Crystal & Symmetry & Case & Functional & Remark & Result \\
\hline
tetragonal BaO6Ti4(201) surface & #123 & - & DFT-r2SCAN & - & work function 2.34 eV \\
ScAg2Al & Fm-3m & - & DFT-r2SCAN & - & formation energy -0.33 eV/atom \\
monoclinic AsBeGeP & #9 & Te replacing P & a hydrogen-like model (on r²SCAN's band mass) & a hydrogen-like estimate & defect's deepest level by HSE06, from the nearer band edge 0.04 eV; Te's donor level below the conduction-band bottom, by HSE06 0.04 eV \\
MnAl2Si & P42/mnm & - & DFT-r2SCAN & - & net magnetic moment 0.00 μB/atom \\
rhombohedral Al3Hf2Ni(10-11) surface & #166 & - & DFT-r2SCAN & - & adsorption energy of whole CO in r2SCAN -2.72 eV \\
pyrochlore yttrium dititanate & #227 & - & DFT-HSE06 & - & complexity factor of the electrons in HSE06 1.6; electron mass in HSE06, in the lightest direction 1.12 mₑ; electron mass in HSE06, in the heaviest direction 1.12 mₑ; least vertical distance from the electrons' band to the next, near its edge, in HSE06 0.00 eV; assured complexity factor of the electrons in HSE06 1.6; assured density-of-states mass of the electrons in HSE06 1.56 mₑ \\
cubic C3NTi4 & #221 & C self-interstitial & DFT-r2SCAN & - & volume that one added C atom takes up 7.0 Å³; change of the cell's net moment with one C atom added 0.00 μB \\
Ti2VMo2 & R-3m & - & DFT-r2SCAN & - & shear modulus 49 GPa; Young's modulus 134 GPa \\
trigonal BiLu3Se2 & #164 & - & r²SCAN+rVV10 & - & shear modulus 37 GPa; Young's modulus 96 GPa \\
triclinic Li2C2H2N10·3H2O & #2 & - & r²SCAN+D4 & - & density 1.71 g/cm³; energy above competing phases 214 meV/atom \\
Sr12HgCo5Si12O42 & P1 & - & r²SCANh & - & calculated band gap with spin-orbit coupling 3.17 eV; density 4.21 g/cm³; energy above competing phases 22 meV/atom \\
trigonal Ga8O24V7Zn & #164 & - & DFT-HSE06 & the magnetic order is undecided & net magnetic moment 0.33 μB/atom \\
TiV2O4 & Cmmm & (201) surface & r²SCAN+rVV10 & - & semilocal ionisation energy 3.17 eV; semilocal electron affinity 2.74 eV \\
ZrTi2O & Cmmm & - & DFT-r2SCAN & - & net magnetic moment 0.00 μB/atom \\
rhombohedral NaS5Sc4 & #166 & - & DFT-r2SCAN & - & density 3.25 g/cm³; energy above competing phases 8 meV/atom; cohesive energy 5.27 eV/atom; states at Fermi level 0.39 per eV per atom \\
Mg26CdSe27 & Fm-3m & - & r²SCANh & - & formation energy -1.47 eV/atom \\
orthorhombic GeTa(110) surface & #71 & - & DFT-r2SCAN & - & work function 4.75 eV \\
monoclinic Ga7Gd24O48Y & #8 & - & DFT-r2SCAN & - & volume 14.0 Å³/atom \\
hexagonal Ni2U(10-12) surface & #194 & - & DFT-r2SCAN & - & work function 3.01 eV \\
triclinic Fe4Ge8HoO28Y3 & #1 & - & DFT-PBEsol & - & shear modulus 43 GPa; Young's modulus 113 GPa \\
monoclinic AsCuIn2Te2(010) surface & #9 & - & the study of adsorption in HSE06 (starting from r²SCAN+rVV10's structures) & - & adsorption energy of H by HSE06 0.10 eV \\
tetragonal AgInMg2Te4 & #121 & - & derived from HSE06, and from the study of doping limits (r²SCAN, against HSE06's band edges) & - & span between the two doping limits 1.01 eV \\
triclinic AgAs24N8Sn15Zn16 & #1 & - & DFT-r2SCAN & - & bulk modulus 74 GPa \\
La2B4O9 & P-1 & (10-1) surface & DFT-r2SCAN & - & surface energy 0.78 J/m2 \\